Calculated properties

DFT-PBE run on EuMgAu in Pnma, orthorhombic finished: computed band gap = 0.00 eV
DFT-HSE06 run on La2GeI2 in P-3m1, trigonal finished: computed band gap = 0.68 eV
r²SCAN+U run on MgV(BO3)2 in R-3, rhombohedral finished: computed band gap = 1.19 eV
r²SCAN+U run on Ca2MnO3 in Immm finished: computed band gap = 3.39 eV
DFT-r2SCAN run on ZrRh7 in Fm-3m, cubic finished: computed band gap = 0.00 eV
r²SCAN+rVV10 run on Cs2HgZnF6 in R-3m, rhombohedral finished: computed band gap = 2.92 eV
DFT-PBE run on Ti2OS in P6_3/mmc, hexagonal finished: computed band gap = 0.00 eV
HSEsol run on BaCdSb2 in I4/mmm, tetragonal finished: computed band gap = 0.00 eV
r²SCANh run on Ag2MnS2 in Cc, monoclinic finished: computed band gap = 2.52 eV
DFT-HSE06 run on CaO4H4(O2) in C2/m, monoclinic finished: computed band gap = 5.31 eV
r²SCAN0 run on Rb2LiAlF6 in P4/mmm, tetragonal finished: computed band gap = 8.65 eV
HSE06+D3 run on ZnSn2F6 in R3, rhombohedral finished: computed band gap = 4.93 eV